Simulation summary

LaZnSn (P63/mmc) by r2SCAN => rigidity modulus 45 GPa, E-modulus 109 GPa
HfNiGa (P-62m) by r2SCAN => magnetic moment 0.00 Bohr magnetons per atom
Tl2GeS3 (P-1), light: 520, lifetime: 1, gap: G0W0, bands: semilocal by AMSET (on r2SCAN's bands) => μ_e in the photovoltaic cell 19.5 cm²/Vs, hole mobility in the cell 8.4 cm²/Vs
ordered MgTe₀.₂₅S₀.₇₅ (Pm-3m) by r2SCAN => volume per atom 20.0 Å3/atom
corundum-type Ga₂O₃ by HSE06 => calculated minimum vertical gap between the valence and conduction bands 4.87 eV; vs experiment: smallest direct gap = 5.3 eV (α (corundum))
Ag2Al2Te3S (C2) by r2SCAN+rVV10 => formation energy per atom -0.50 eV atom⁻¹
ZrNb₂C₃ (P-3m1), double counting: fixed, bands: r2scan, kelvin: 600 by r2SCAN+DMFT at 600 K with a fixed double counting, paramagnetic => gap in the paramagnetic DMFT spectral function 0.0 eV, DMFT mass enhancement 1/Z 1.04, Sommerfeld constant per formula unit calculated within DMFT 4.1 mJ/(mol K²), DMFT instantaneous local magnetic moment 1.636 μ_B
CaLaPt (Pnma) by r2SCAN => magnetic moment 0.00 Bohr magnetons per atom
K₂SiTe₄ (P2₁/c) by HSEsol => calculated minimum vertical gap between the valence and conduction bands 2.26 eV, density 4.05 g/cm³, formation energy with respect to competing phases -11 meV atom⁻¹
La2GdO3 (P-3m1), (10-12) surface by r2SCAN => electron work function 2.34 eV
(101) In₂GeS surface (I-42d) by r2SCAN => γ_surf 0.62 J/m²
AlCrCl6 (C2) by HSE06 => calculated minimum vertical gap between the valence and conduction bands 4.17 eV
ZnGaAlS4 (I-4) by r2SCAN => B_0 51 GPa
DyNiGe (Pnma) by r2SCAN => volume per atom 17.5 Å3/atom
TaGe2 (P6222) by PBEsol => formation energy per atom -0.32 eV atom⁻¹
Ti₃PbC₂ (P6₃/mmc) by r2SCAN => magnetic moment 0.00 Bohr magnetons per atom
Co₂C (Pnnm) by r2SCAN => B_0 246 GPa
Mn2VGa (P4/mmm) by r2SCAN => density 6.91 g/cm³, formation energy with respect to competing phases 21 meV atom⁻¹, cohesive energy of the solid 3.78 eV atom⁻¹, density of states at the Fermi level 0.30 per eV per atom
C36 NbZn₂ (P6₃/mmc) by PBEsol+DMFT at 600 K with a fixed double counting => magnetic-ion contribution to the states at the poorer edge of the DMFT gap (0 if there is no gap or a wide band sets it) 0.00 %
(001) Ti₂ZnAl surface (P4/mmm) by r2SCAN => γ_surf 2.00 J/m²
(010) Sr₂Ta₂O₇ surface (Cmcm) by r2SCAN => ionization potential 6.73 eV
Cs₄KHg₃F₁₂ (Im-3m) by r2SCAN => formation energy per atom -2.30 eV atom⁻¹
SbSeBr (Pnma), (201) surface by r2SCAN+rVV10 => γ_surf 0.22 J/m²
ErMoB4 (Pbam) by r2SCAN => formation energy per atom -0.70 eV atom⁻¹